First-principles data

compound; symmetry; system; method; remark; result; experiment
As2BaPd; Cmcm, no. 63; -; r2SCAN meta-GGA; -; N(E) within ~0.2 eV of EF 0.320 states/eV per atom; -
As2CaLaPd2; P-3m1, no. 164; uniaxial [11-20] strain of +2.4%; HSE06 hybrid DFT; -; "N(E) within ~0.2 eV of EF 0.218 states/eV per atom; σ (uniaxial, tension positive) 2.611 GPa"; -
ordered PbSi0.25Ge0.75; R3m, no. 160; -; HISS; -; N(E) within ~0.2 eV of EF 0.309 states/eV per atom; -
ordered W0.5Mo0.5SiC2; P3m1, no. 156; -; r2SCAN meta-GGA; -; N(E) within ~0.2 eV of EF 0.374 states/eV per atom; -
ordered Zr0.5Ti0.5Si; Amm2, no. 38; -; optB88-vdW; -; "N(E) within ~0.2 eV of EF 0.335 states/eV per atom; Fermi-surface average of vF 3.619 10⁵ m/s"; -
Co2PdSn4; R-3m, no. 166; ε_biax = +2.25% in the (0001) plane; DFT (PBEsol); -; "N(E) within ~0.2 eV of EF 0.668 states/eV per atom; E_strain 10.51 meV/atom; mean biaxial stress (tension positive) 3.871 GPa"; -
AgGaO2; I-42d; -; vdW-DF-cx; -; N(E) within ~0.2 eV of EF 0.216 states/eV per atom; -
Ti2S; P63/mmc; on the lattice of Hf2S; HSE06 hybrid DFT; -; N(E) within ~0.2 eV of EF 0.460 states/eV per atom; -
MoNV; P3m1, no. 156; -; HSE06 hybrid DFT; -; "N(E) within ~0.2 eV of EF 0.511 states/eV per atom; Fermi-surface average of vF 6.093 10⁵ m/s"; -
MAX-phase CGaZr2; -; -; HSEsol; -; N(E) within ~0.2 eV of EF 0.230 states/eV per atom; -
AlZr2; I4/mcm, no. 140; under uniaxial strain of +4.5% in the [100] direction, other dimensions fixed; WC; -; N(E) within ~0.2 eV of EF 1.268 states/eV per atom; -
Cu2Hf; P6/mmm, no. 191; +2.25% biaxial strain in (0001), no Poisson relaxation; r2SCAN meta-GGA; -; "N(E) within ~0.2 eV of EF 0.473 states/eV per atom; Fermi-surface average of vF 4.576 10⁵ m/s; mean biaxial stress (tension positive) 7.316 GPa"; -
Au3In4; Cmmm, no. 65; -; OFR2; -; N(E) within ~0.2 eV of EF 0.363 states/eV per atom; -
CoPt3; Pm-3m; -; DFT (PBEsol); -; "N(E) within ~0.2 eV of EF 1.334 states/eV per atom; Fermi-surface average of vF 3.169 10⁵ m/s; spin polarization ratio near the Fermi energy -44.37 %; largest local magnetic moment (spin contribution) 1.905 μB"; ordered moment 1.64 μB (L1_2 ordered, for Co, bulk, chemically ordered, polarized neutron scattering)
CSi3; Imm2, no. 44; ε_biax = -4.5% in the (001) plane; GFN1-xTB (tight binding); -; "N(E) within ~0.2 eV of EF 0.278 states/eV per atom; E_strain 47.80 meV/atom; mean biaxial stress (tension positive) -10.52 GPa"; -
FH2Tl3; I4/mmm, no. 139; lattice parameters set to K3H2F values; HSE06 hybrid DFT; -; N(E) within ~0.2 eV of EF 0.097 states/eV per atom; -
Hf2ZrGa3; Cmmm; +2.25% biaxial strain in the (001) plane, other dimensions held; HSE06 hybrid DFT; -; "N(E) within ~0.2 eV of EF 0.544 states/eV per atom; E_strain 14.84 meV/atom; mean biaxial stress (tension positive) 5.432 GPa"; -
tetragonal Heusler FeRh2Sb; -; -; TM; -; "N(E) within ~0.2 eV of EF 0.504 states/eV per atom; Fermi-surface average of vF 4.318 10⁵ m/s; spin polarization ratio near the Fermi energy -31.05 %; largest local magnetic moment (spin contribution) 2.881 μB"; -
AuNiRh4; P4/mmm, no. 123; -; DFT-LDA; -; N(E) within ~0.2 eV of EF 1.600 states/eV per atom; -
Ge2Pt; Pnnm, no. 58; uniaxial [001] strain of +1.2%; DFT (PBEsol); -; "N(E) within ~0.2 eV of EF 0.375 states/eV per atom; E_strain 0.921 meV/atom; σ (uniaxial, tension positive) 1.153 GPa"; -
AlBiInP; Pmc21, no. 26; -; r2SCAN meta-GGA; -; N(E) within ~0.2 eV of EF 0.022 states/eV per atom; -
Cu2PtTi; P4/mmm, no. 123; -; HSE06 hybrid DFT; doubtful: a missing or small moment may come from starting with too little spin, or none; "N(E) within ~0.2 eV of EF 0.855 states/eV per atom; Fermi-surface average of vF 3.431 10⁵ m/s; C11 189.1 GPa; C12 201.4 GPa; C13 131.2 GPa; C33 184.6 GPa"; -
TaZrCGe; P-6m2; on the lattice of HfZrCGe; rev-vdW-DF2; -; N(E) within ~0.2 eV of EF 0.588 states/eV per atom; -
Al2MoNi; Fm-3m, no. 225; +3% biaxial strain in (001), no Poisson relaxation; r2SCAN meta-GGA; -; "N(E) within ~0.2 eV of EF 0.860 states/eV per atom; Fermi-surface average of vF 3.791 10⁵ m/s; direction-averaged Drude plasma frequency 5.451 eV; intraband plasma frequency ωp (E ∥ ab) 5.513 eV; ωp ∥ c 5.326 eV; orientation-averaged ρλ product 7.455 10⁻¹⁶ Ω m²"; -